First-principles data

Q: What does DFT (PBEsol) give for a two-dimensional (2D) nanosheet of Bi2Sb2Se3Te3 (in-plane strain: +1.6%, biaxial)?
A: The electron affinity is 5.1 eV.

Task: estimate the DFT (PBE) result for a two-dimensional (2D) nanosheet of Sb2Te3 (uniaxial strain of +1% in the sheet plane, transverse to the shortest primitive vector).
Answer: electron affinity 3.9 eV